DFT results

Calculations on Ag7Au3Sn [P3m1] with r²SCAN yield an absorption cross section per particle volume (C$_{abs}$/V) for a small sphere immersed in water, 400 to 700 nm of 30 μm²/μm³ and an absorption cross section per particle volume (C$_{abs}$/V) for a small sphere immersed in water, 700 to 1350 nm of 2.3 μm²/μm³.
With r2SCAN+U, we obtain for SrNi$_3$Rh$_4$O$_{12}$ [Im$\bar{3}$, no. 204] an absorption cross section per particle volume (C$_{abs}$/V) for a small sphere immersed in water, 400 to 700 nm of 13 μm²/μm³ and an absorption cross section per particle volume (C$_{abs}$/V) for a small sphere immersed in water, 700 to 1350 nm of 9.9 μm²/μm³.
With r²SCAN, we obtain for La2NiAu2 [C2/m] an absorption cross section per particle volume (C$_{abs}$/V) for a small sphere immersed in water, 400 to 700 nm of 21 μm²/μm³ and an absorption cross section per particle volume (C$_{abs}$/V) for a small sphere immersed in water, 700 to 1350 nm of 5.8 μm²/μm³.
With r²SCAN, we obtain for CaYMg$_6$ [Amm2, no. 38] an absorption cross section per particle volume (C$_{abs}$/V) for a small sphere immersed in water, 400 to 700 nm of 24 μm²/μm³ and an absorption cross section per particle volume (C$_{abs}$/V) for a small sphere immersed in water, 700 to 1350 nm of 3.9 μm²/μm³.